[HSE06+D3] gray elemental selenium, under uniaxial strain of -0.75% in the [1-100] direction (remark: without LO-TO splitting): ω_max(Γ) = 265 1/cm; vs lab value: unstrained Se (trigonal, P3121): highest zone-centre phonon 237 cm⁻¹ (A1 Raman)
[HSE06] CaPd2Sn in R-3m, under uniaxial strain of +3% in the [1-100] direction: DOS within ~0.2 eV of EF = 0.425 states/eV per atom, mean carrier speed at the Fermi energy = 8.187 10⁵ m/s, energy relative to the unstrained structure = 5.934 meV per atom, stress along the uniaxial loading direction (positive for tension) = 3.025 GPa
[rev-vdW-DF2] ZrHfAg in P4/nmm: DOS within ~0.2 eV of EF = 0.959 states/eV per atom
[PBEsol] Hf3Bi in Pm-3n: ΔHf = -0.1 eV/atom
[r2SCAN] BaSrAg2P2 in P-3m1: orientationally averaged effective hole mass (harmonic average) = 0.121 m0
[LAK] Mn3Ni in Pm-3m (remark: doubtful): mean carrier speed at the Fermi energy = 2.912 10⁵ m/s
[PBEsol] PbNi2Sn2O7 in I4/mmm, at the lattice parameters of BaNi2Sn2O7: DOS within ~0.4 eV of EF = 0.164 states/eV per atom, spin polarization around the Fermi energy = -16.33 %, maximum local spin moment = 1.494 μB
[PBEsol] BaRaTe6 in P-4: incompressibility = 33 GPa
[Stillinger-Weber (force field)] Cd3ZnSe3Te in P3m1: average volume per atom = 28 Å3/atom
[PBEsol] Y2TeSe in R3m, under uniaxial strain of +1.5% in the [11-20] direction (remark: doubtful): mean carrier speed at the Fermi energy = 2.899 10⁵ m/s
[PBEsol+D3] Mg2Zn4S3Te3 in P3m1, at the lattice parameters of Cd2Zn4S3Te3: calculated lowest direct bandgap = 0.337 eV
[TM] LaZn4Pd in F-43m: DOS within ~0.2 eV of EF = 0.614 states/eV per atom
[r2SCAN] Y6AlGaSe4 in C2/m, (001) biaxial strain, ε = +1%: DOS within ~0.4 eV of EF = 0.243 states/eV per atom, energy relative to the unstrained structure = 1.803 meV per atom, average of the two in-plane principal stresses (tension taken as positive) = 1.122 GPa
[WC] L12 VPd3 (remark: not the ground state): DOS within ~0.2 eV of EF = 1.192 states/eV per atom, mean carrier speed at the Fermi energy = 2.190 10⁵ m/s, spin polarization around the Fermi energy = 88.78 %, maximum local spin moment = 1.339 μB
[PBEsol] Rb2LiInBr2Cl4 in P-1: Hill shear modulus = 6.12 GPa, polycrystalline Young's modulus (Hill) = 15.68 GPa, Poisson's ratio (Hill) = 0.281, polycrystalline P-wave velocity = 2.404 km s⁻¹, speed of sound (shear waves, polycrystal) = 1.327 km s⁻¹
[PET-OMat-S (machine-learned potential)] Cs4BaSr3Bi4 in I-42m, (001) biaxial strain, ε = -0.8%: average volume per atom = 52 Å3/atom